Calculated properties

Ca2CdO2I2 in C2/m, No. 12 by SevenNet-0 (machine-learned potential) → formation energy per atom -1.93 eV atom⁻¹
SbAsTe3 in C2/m, No. 12 by PET-OMAD-S+D3(BJ) (machine-learned potential) (remark: without LO-TO splitting) → top zone-centre optical mode 180 cm^-1
Nb2Co3Zn2 in R-3m, No. 166, ferromagnetic configuration by r2SCAN-L → net magnetization 0.14 μB per atom
GdPd2Al3 in P6/mmm by HSE06 → formation energy per atom -0.97 eV atom⁻¹
FeCo2Ni in I4/mmm, on the lattice of FePt2Ni by PBEsol → orbital magnetic moment of the most magnetic element 0.064 μ_B
Pt3PdSe8 in R-3m, No. 166, +5.4% [11-20]/[0001] shear strain by r2SCAN → density of states N(E) averaged over approximately EF ± 0.4 eV 0.135 states/eV per atom
TiZn2Al5 in C2/m, No. 12, +1% equibiaxial strain in (010) by PBEsol+DMFT → maximum long-time d-shell magnetic moment in the paramagnetic phase 0.115 μ_B, maximum short-time (τ = 0) d-shell moment 1.675 μ_B, QP mass enhancement 1.068
Rb2InBiCl6 in R3, No. 146, fixed K2InBiCl6 cell by mBJ → calculated smallest valence-to-conduction band gap at the same k-point 2.441 eV
In3Se2S in P3m1, No. 156 by optB88-vdW (remark: doubtful: it includes the strain energy of another functional's geometry) → formation energy per atom -0.57 eV atom⁻¹
Ba3Ag3Cd2InGe6 in F222, No. 22 by PBEsol → cell volume per atom 23.3 Å³/atom
GeSeTe, sheet, +1% biaxial strain in its plane by WC → density of states N(E) averaged over approximately EF ± 0.2 eV 0.505 states/eV per atom
BeHgSiSe4 in I-4 by PBEsol → hole eff. mass (directional harmonic avg.) 0.279 m_0, Hill-averaged shear modulus GH 24.76 GPa, E_VRH 62.77 GPa, stiffness matrix element C11 66.03 GPa, stiffness matrix element C12 29.62 GPa
ZrAs2O6F2 in P-3m1, No. 164, +2.4% uniaxial deformation along [0001] by r2SCAN+D3(BJ) (remark: doubtful: it relaxed to a cell whose proportions differ from the given one's by over 8%) → cell volume per atom 14.8 Å³/atom
ZrTeHI in R3m, No. 160 by LDA → electron band mass 0.51 m_0
Os4Au5 in I4/mmm by PET-OMat-S (machine-learned potential) (remark: without LO-TO splitting) → top zone-centre optical mode 229 cm^-1
Ba4SnGe3O12 in P1, -2% biaxial strain in the (001) plane by PBEsol → average in-plane stress (tensile positive) -2.282 GPa